DFT results

At the HSE06 level, Se substituting for Te (next to 4 Hg) in MgCd2Hg2Te5 in F222 (1 in 15) shows a calculated width of the largest electronic gap close to EF of 0.992 eV and a calculated HOMO-LUMO energy gap ΔEHL of 0.992 eV.

According to TM, a S_O center in monoclinic FeC6N6H8O2 in C2/m (1/4 substitution) has a calculated width of the largest electronic gap close to EF of 0.721 eV and a calculated HOMO-LUMO energy gap ΔEHL of 0.442 eV.

According to vdW-DF2, a tetragonal Al2SbBi(110) slab in I-42d (8.8 Å thick film) (remark: doubtful: it includes the strain energy of another functional's geometry) has a surface energy per unit area of 0.47 J/m^2.

According to r2SCAN, a Se_Te^{×} center in orthorhombic ordered HgSe0.75Te0.25 in Pmn2_1 (32-atom simulation cell) has an average outward relaxation of the first-neighbor shell around the defect of -0.120 Å and a maximum change in position of a host atom of 0.133 Å.